Calculated properties

Crystal; Symmetry; Functional; Remark; Formation energy referenced to the P42/nmc phases of ZrO2 and SnO2 [meV/atom]
SnZrO4; I41/a; MACE-MPA-0 (machine-learned potential); doubtful: the cell and its end members may not have kept one structure; -16.03